DFT results

formula & case & functional & remark & result \\
\hline
tetragonal (P42/nmc) Hf0.5Zr0.5O2 with Ga on 9.38% of the cation sites and V on 9.38% of the cation sites & stress-free, one quasi-random Hf13Zr13Ga3V3O64 cell & DFT (PBEsol) & not checked against measurements; the tetragonal cell is distorted, and is tetragonal only on average & shortest edge of the pseudocubic cell 5.019 Å; middle edge of the pseudocubic cell 5.043 Å; longest edge of the pseudocubic cell 5.256 Å \\
gaseous MoCl(NH2)⁺ & quartet, cation of: amidochloromolybdenum & ωB97X-D3(BJ) & - & Hirshfeld charge on the Mo atom 0.92 e; Hirshfeld charge on the Cl atom -0.05 e; Hirshfeld charge on the amido ligand 0.13 e; Hirshfeld spin population on the Mo atom 2.89; Hirshfeld spin population on the Cl atom 0.14; Hirshfeld spin population on the amido ligand -0.03 \\